cadmium beryllium telluride (CdBe₄Te₅) [I-4, No. 82] was studied in r2SCAN+rVV10, where its shear modulus equals 34 GPa and its Young's modulus equals 84 GPa.
Rb₆OBr₄ [R-3c, No. 167] was studied in DFT (r2SCAN), where its shear modulus equals 8 GPa and its Young's modulus equals 20 GPa.
the Ti-Pt compound TiPt₂ [Immm, No. 71] was studied in DFT (r2SCAN), where its shear modulus equals 81 GPa and its Young's modulus equals 218 GPa.
Within DFT (r2SCAN), Sr6MgHf(BO3)6 [R-3] is found to have a shear modulus of 46 GPa and a Young's modulus of 117 GPa.
Within DFT (r2SCAN), BaGd2MgO5 [Immm] is found to have a shear modulus of 75 GPa and a Young's modulus of 188 GPa.
Within r2SCAN+rVV10, Hf₇SiO₁₆ [P1, No. 1] is found to have a shear modulus of 76 GPa and a Young's modulus of 201 GPa.
Cu₃AsS₄ [Pmn2₁, No. 31] was studied in DFT (r2SCAN), where its shear modulus equals 37 GPa and its Young's modulus equals 96 GPa. Measurements on Cu3AsS4 (phase not stated) find a shear modulus of 47.5 GPa (298 K, ultrasound) and a Young's modulus of 132 GPa (298 K).
Within DFT (r2SCAN), barium ruthenium molybdenum oxide (Ba₂₄RuMo₇O₄₈) [P-1, No. 2] is found to have a shear modulus of 39 GPa and a Young's modulus of 103 GPa.
FePd15Se32 [P-1] was studied in DFT (r2SCAN), where its shear modulus equals 31 GPa and its Young's modulus equals 78 GPa.
scandium indium selenide (Sc₂InSe₄) [C2/m, No. 12] was studied in DFT (r2SCAN), where its shear modulus equals 21 GPa and its Young's modulus equals 55 GPa.
Within DFT (r2SCAN), potassium lithium selenide (KLiSe) [P4/nmm, No. 129] is found to have a shear modulus of 16 GPa and a Young's modulus of 41 GPa.
Within DFT (r2SCAN), Mg5Cd2In5 [C2/m] is found to have a shear modulus of 13 GPa and a Young's modulus of 36 GPa.
HfSeI [P4₂/mmc, No. 131] was studied in DFT (r2SCAN), where its shear modulus equals 33 GPa and its Young's modulus equals 78 GPa.
the Ta-Mo-Fe compound Ta₆Mo₅Fe [Immm, No. 71] was studied in DFT (r2SCAN), where its shear modulus equals 91 GPa and its Young's modulus equals 241 GPa.
Within DFT (r2SCAN), gadolinium telluride (Gd₄Te₇) [P-4m2, No. 115] is found to have a shear modulus of 29 GPa and a Young's modulus of 74 GPa.
platinum germanide (Pt₅Ge) [Cmmm, No. 65] was studied in DFT (r2SCAN), where its shear modulus equals 42 GPa and its Young's modulus equals 118 GPa.